DFT results

r2SCAN+SOC predicts that conduction-band electrons in Ga₇BN₈ (Cm) has a maximum S²σ/τ at 300 K of 1.9 ×10¹⁰ W/(m K² s), a maximum S²σ/τ at 600 K of 5.3 ×10¹⁰ W/(m K² s) and a maximum S²σ/τ at 900 K of 9.4 ×10¹⁰ W/(m K² s).
HSE06+SOC gives holes in the valence band of ScY₇O₁₂ (C2/c) (remark: The holes are so heavy that they may hop rather than move in bands, which the calculation assumes) a maximum S²σ/τ at 300 K of 14 ×10¹⁰ W/(m K² s), a maximum S²σ/τ at 600 K of 16 ×10¹⁰ W/(m K² s) and a maximum S²σ/τ at 900 K of 16 ×10¹⁰ W/(m K² s).
HSE06+SOC predicts that conduction-band electrons in Ni₄Zr₂HfSb₄ (I4̄2m) has a maximum S²σ/τ at 300 K of 12 ×10¹⁰ W/(m K² s), a maximum S²σ/τ at 600 K of 35 ×10¹⁰ W/(m K² s) and a maximum S²σ/τ at 900 K of 63 ×10¹⁰ W/(m K² s).
r2SCAN+SOC predicts that conduction-band electrons in Al₆Ca₄O₁₂Te (I4̄3m) has a maximum S²σ/τ at 300 K of 2.6 ×10¹⁰ W/(m K² s), a maximum S²σ/τ at 600 K of 7.2 ×10¹⁰ W/(m K² s) and a maximum S²σ/τ at 900 K of 13 ×10¹⁰ W/(m K² s).